DFT results

DFT (r2SCAN) run on Sc3IrIn3Si2 (P-62m) finished: absorption cross section per unit volume of a small sphere in water from 400 to 700 nm = 9.4 μm²/μm³, absorption cross section per unit volume of a small sphere in water from 700 to 1350 nm = 3.7 μm²/μm³
r2SCAN+rVV10 run on Hf2GaTe (Cmcm) finished: absorption cross section per unit volume of a small sphere in water from 400 to 700 nm = 14 μm²/μm³, absorption cross section per unit volume of a small sphere in water from 700 to 1350 nm = 5.4 μm²/μm³
DFT (r2SCAN) run on MnWV₂ (F4̄3m) finished: absorption cross section per unit volume of a small sphere in water from 400 to 700 nm = 9.5 μm²/μm³, absorption cross section per unit volume of a small sphere in water from 700 to 1350 nm = 3.5 μm²/μm³
DFT (r2SCAN) run on AuGd (Cmcm) finished: absorption cross section per unit volume of a small sphere in water from 400 to 700 nm = 30 μm²/μm³, absorption cross section per unit volume of a small sphere in water from 700 to 1350 nm = 5.5 μm²/μm³
DFT (r2SCAN) run on Sc4NiRh (C2/c) finished: absorption cross section per unit volume of a small sphere in water from 400 to 700 nm = 17 μm²/μm³, absorption cross section per unit volume of a small sphere in water from 700 to 1350 nm = 6.7 μm²/μm³
DFT (r2SCAN) run on GaZnMg₂ (Amm2) finished: absorption cross section per unit volume of a small sphere in water from 400 to 700 nm = 7.3 μm²/μm³, absorption cross section per unit volume of a small sphere in water from 700 to 1350 nm = 2.9 μm²/μm³
DFT (r2SCAN) run on InPt₄Pd₃ (C2/m) finished: absorption cross section per unit volume of a small sphere in water from 400 to 700 nm = 16 μm²/μm³, absorption cross section per unit volume of a small sphere in water from 700 to 1350 nm = 3.1 μm²/μm³
DFT (r2SCAN) run on GaZnHf₄C₂ (P6̄m2) finished: absorption cross section per unit volume of a small sphere in water from 400 to 700 nm = 18 μm²/μm³, absorption cross section per unit volume of a small sphere in water from 700 to 1350 nm = 6.2 μm²/μm³
DFT (r2SCAN) run on Cu₂Pd₂Mg (C2/m) finished: absorption cross section per unit volume of a small sphere in water from 400 to 700 nm = 23 μm²/μm³, absorption cross section per unit volume of a small sphere in water from 700 to 1350 nm = 5.6 μm²/μm³
r2SCAN+rVV10 run on Hf₃Po₂ (I4/mmm) finished: absorption cross section per unit volume of a small sphere in water from 400 to 700 nm = 9.4 μm²/μm³, absorption cross section per unit volume of a small sphere in water from 700 to 1350 nm = 5.2 μm²/μm³
DFT (r2SCAN) run on Ru₂CaGeAs (I4mm) finished: absorption cross section per unit volume of a small sphere in water from 400 to 700 nm = 15 μm²/μm³, absorption cross section per unit volume of a small sphere in water from 700 to 1350 nm = 7.5 μm²/μm³
DFT (r2SCAN) run on Ag₄Pd₄Mg (I4/mmm) finished: absorption cross section per unit volume of a small sphere in water from 400 to 700 nm = 23 μm²/μm³, absorption cross section per unit volume of a small sphere in water from 700 to 1350 nm = 6.1 μm²/μm³